First-principles data

(100)-oriented 180° domain wall in tetragonal BaTiO₃, in-plane strain η_1 = η_2 = -0.5% (Voigt), polar axis along 3
functional: r2SCAN+rVV10
remark: not checked against measurements
areal energy density of the domain wall: 11.7 mJ/m²
barrier to domain-wall propagation by one step, whole wall moving together: 36.1 mJ/m²
ΔP (across the wall): 75.1 μC/cm2
interfacial expansion normal to the DW: 0 pm
largest Bloch-like polar displacement in the wall: 0.02 Å

the 180° domain wall on (11-20) in R3c LiNb0.750Ta0.250O3, the Y wall, one random arrangement of 220 sites
functional: r2SCAN+rVV10
remark: not checked against measurements
areal energy density of the domain wall: 148 mJ/m²
mean barrier for uniform one-step translation of the domain wall without kinks or nuclei: 34 mJ/m²

w-MgS with a 180° domain wall on (314̄0), an IDB* broken by a kink at every 3.5 cells, which steps forward by shifting these kinks along
functional: r²SCAN
remark: not checked against measurements
areal energy density of the domain wall: 92.6 mJ/m²
barrier to domain-wall propagation by one step, whole wall moving together: 50.2 mJ/m²
ΔP (across the wall): 108.9 μC/cm2

the 180° domain wall on (21-30) in wurtzite Al0.667Ga0.333N, an IDB* with a kink every 2½ cells, whose step moves those kinks, one random arrangement of 216 sites
functional: r2SCAN on r2SCAN+rVV10 geometries
remark: not checked against measurements
areal energy density of the domain wall: 324 mJ/m²

180-degree domain wall lying in (010) in ferroelectric Pca21 HfO₂, with the tetragonal pattern reversed and the polar layers shifted by half a cell, at +1% biaxial strain across the polar axis
functional: r2SCAN+rVV10
remark: not checked against measurements
areal energy density of the domain wall: 429.8 mJ/m²
DW motion barrier for a uniform one-step displacement of the whole wall, O confined to its cation tetrahedron: 249.8 mJ/m²
intrinsic coercive field for rigid wall motion at 0 K, with O atoms staying within their cation tetrahedra: 14 MV/cm
polarization discontinuity across the wall, O retained in its cation tetrahedron: 101.3 μC/cm2
interfacial expansion normal to the DW: 5 pm

w-BeO with a 180° domain wall on (213̄0), IDB* structure, kink-kink separation 2.5 cells, kink-mediated wall motion using the existing kinks, ε_biax = +4% (⊥ polar axis)
functional: GGA-PBEsol
remark: not checked against measurements
areal energy density of the domain wall: 207.1 mJ/m²
barrier to domain-wall propagation by one step, whole wall moving together: 149.2 mJ/m²
ΔP (across the wall): 225.5 μC/cm2

180-degree domain wall lying in (010) in ferroelectric Pca21 Hf₀.₅Zr₀.₅O₂, with the tetragonal pattern kept and the polar layers in register, cations ordered in planes that alternate along c
functional: HSE06 on r2SCAN+rVV10 geometries
remark: not checked against measurements
areal energy density of the domain wall: 321.6 mJ/m²
DW motion barrier for a uniform one-step displacement of the whole wall, O confined to its cation tetrahedron: 43.3 mJ/m²

w-Zn₀.₆₆₇Mg₀.₃₃₃O with a 180° domain wall on (112̄0), armchair polarity-inversion boundary, single sample of random alloy occupancy over 240 sites
functional: r2SCAN+rVV10
remark: not checked against measurements
areal energy density of the domain wall: 196 mJ/m²
mean barrier for uniform one-step translation of the domain wall without kinks or nuclei: 119 mJ/m²